Simulation summary

According to PBEsol ΔSCF on r2SCAN+rVV10 geometries, a surface Mo atom (bonded to 10 Mo, and to N of the adsorbate; 0.1 Å above the adsorbate-free surface's top heavy atom) beside intact adsorbed pyrrole on pristine Mo(110) (at a coverage of 0.89/nm²) (remark: its lab check passed, but had no case like this) has a core-level Mo 3d5/2 binding energy (from the Fermi level, calibrated to one measured line) of 227.88 eV and a core-level Mo 3d5/2 binding-energy shift (relative to the substrate's own line) of -0.01 eV.